Sn7Pb (P-43m) by PBEsol+D3(BJ) (remark: doubtful: it includes the strain energy of another functional's geometry) → mixing energy relative to Sn and Pb in the Fd-3m structure 10.27 meV per atom